First-principles data

* Ag₃Li₃Ga₂ (P-6m2): MACE-MPA-0 (machine-learned potential) GH 20.07 GPa, Young's modulus E in the Hill approximation 53.31 GPa, elastic stiffness c11 75.77 GPa, elastic stiffness c12 48.90 GPa, elastic stiffness c13 29.04 GPa, elastic stiffness c33 99.67 GPa
* SrHfC₄ (C2/m): DFT-PBEsol cell volume per atom 13.4 A^3/atom
* InAl2As3 (P3m1): PW91 calculated minimum direct band gap 0.821 eV
* ordered SnS₀.₂₅Se₀.₇₅ (Pm): rev-vdW-DF2 conduction-band effective mass 0.19 mₑ